According to r2SCAN meta-GGA, Lu2 O5 Zr1 in Cmcm has a G of 57 GPa and a Young's modulus of 154 GPa.

According to r2SCAN meta-GGA, N3 Rb1 Zr2 in I4/mmm has an E_f of -1.49 eV per atom.

According to BEEF-vdW, Ir3 Pt9 Tm4 in Pm-3m has an atomic volume of 17.2 A^3/atom.

According to r²SCAN+rVV10, Hg2 Mn1 Te4 Zn1 in I-42m has a maximum local magnetic moment of 4.37 μ_B, a spontaneous magnetization of 0.00 T and an energy of the lowest non-ferromagnetic order relative to the ferromagnetic state of -12 meV per magnetic atom.

According to HSE06 hybrid DFT, O3 Sn1 Ti1 in P2_1/c has an E_f of -2.38 eV per atom.

According to HSE06 hybrid DFT, F12 In3 Li1 Tl2 in P2_1/c has a computed direct band gap of 5.14 eV and a computed electronic band gap E_g with SOC included of 5.04 eV.

At the r²SCAN+rVV10 level, CaPbMgWO6 in P21 shows an atomic volume of 12.0 A^3/atom.

At the r²SCAN+rVV10 level, Cs4 Ge5 Sn4 in I4mm shows a G of 3 GPa and a Young's modulus of 9 GPa.

At the r2SCAN meta-GGA level, Mn4GeAs in P4mm shows a G of 40 GPa and a Young's modulus of 101 GPa.

At the r2SCAN meta-GGA level, the (11-20) surface plane of Al2 Li1 O6 Ta1 in R3 shows an E_surf of 1.62 J m⁻².

At the r2SCAN meta-GGA level, the (20-21) surface plane of Ga2 Lu2 O7 Zn1 in P6_3mc (remark: may be polar) shows an E_surf of 1.31 J m⁻².

According to r2SCAN meta-GGA, Ag7 Nb8 O24 in R3 has a maximum local magnetic moment of 0.12 μ_B, a spin polarization ratio at the Fermi energy (absolute value) of 90 % and an energy of the lowest non-ferromagnetic order relative to the ferromagnetic state of 10 meV per magnetic atom.

According to r2SCAN meta-GGA, the (0001) surface of Re3Co in P63/mmc has a work function φ of 5.25 eV.

According to r2SCAN meta-GGA, the (1 0 1) surface plane of Co7 Si1 Zn4 in Immm has an E_surf of 1.89 J m⁻².

At the HSE06+D3 level, As1 In1 Se3 in Cmc2_1 shows a total magnetic moment per atom of 0.00 μ_B/atom.

According to r²SCAN+U, Mn1 O8 Ti3 in C2/m has an E_f of -2.88 eV per atom.

At the r2SCAN meta-GGA level, Al2 Si1 U1 in P4/mmm shows a bulk modulus B of 101 GPa.

At the HSE06, as a correction to r²SCAN+rVV10 level, the (1 0 1) surface plane of Ag1 Al2 Li1 Se4 in I-4 (against: water) (remark: from the mean of two faces 0.5 eV apart; about 0.4 eV less on a face of like energy) shows a HSE06 ionization potential of 6.54 eV and an EA (HSE06) of 3.35 eV.

At the r2SCAN meta-GGA level, Al2 Ba1 Ge1 Zr12 in Cmcm shows a total magnetic moment per atom of 0.00 μ_B/atom.

According to HSE06 hybrid DFT, As1 La1 S1 in Pnma has a computed VBM–CBM gap of 0.00 eV.

At the r2SCAN meta-GGA level, Ba4 Hf1 O12 Sc1 Ta2 in R-3m shows a mass per unit volume of 7.83 g cm⁻³, a decomposition energy (negative if stable) of 15 meV per atom, a cohesive energy (E_coh) of 6.87 eV per atom and an electronic DOS g(E_F) of 0.20 per eV per atom.

At the DFT (PBEsol) level, Hf3 P2 S2 in Cmmm shows an atomic volume of 19.0 A^3/atom.

At the r2SCAN meta-GGA level, Zr12Co15Al32 in R3m shows a total magnetic moment per atom of 0.22 μ_B/atom.

According to r²SCAN+rVV10, Cl2 O3 Si2 in I2_13 has a mass per unit volume of 1.89 g cm⁻³, a decomposition energy (negative if stable) of 32 meV per atom and a cohesive energy (E_coh) of 5.44 eV per atom.

According to r2SCAN meta-GGA, Ir3 O14 Pb4 Ti1 in R-3m has a G of 90 GPa and a Young's modulus of 229 GPa.

At the r²SCANh level, O32 Sn7 Sr16 W1 in P2/m shows an atomic volume of 14.7 A^3/atom.

At the r²SCAN+rVV10 level, Li1 Si1 Sm1 in P4/nmm shows an atomic volume of 20.7 A^3/atom.

According to r2SCAN meta-GGA, Ni2 Si1 Te1 in R3m (remark: the magnetic order is undecided) has a maximum local magnetic moment of 0.65 μ_B, a spontaneous magnetization of 0.01 T, a spin polarization ratio at the Fermi energy (absolute value) of 7 % and an energy of the lowest non-ferromagnetic order relative to the ferromagnetic state of 1 meV per magnetic atom.

According to band alignment (HSE06, as a correction to r²SCAN+rVV10), the (2 0 1) surface plane of Li5 Mg1 Na1 Te4 in Pmmn (against: InP) has an electron injection barrier from InP at the most stable face (HSE06) of 2.56 eV, a hybrid-functional (HSE06) hole barrier ΔE_v from InP for the most stable surface of -0.60 eV and a HSE06 min(CBO, VBO) vs. InP of -0.60 eV.

According to r2SCAN meta-GGA, the (0001) surface of Ti3AlB4 in P63/mmc has an E_surf of 2.19 J m⁻².

According to r2SCAN meta-GGA, Cd1 N1 Sc2 Y1 in P4/mmm has an atomic volume of 19.3 A^3/atom.

At the r2SCAN meta-GGA level, Sc6AgPb in P-6m2 shows a mass per unit volume of 5.34 g cm⁻³, a decomposition energy (negative if stable) of 55 meV per atom, a cohesive energy (E_coh) of 3.95 eV per atom and an electronic DOS g(E_F) of 0.72 per eV per atom.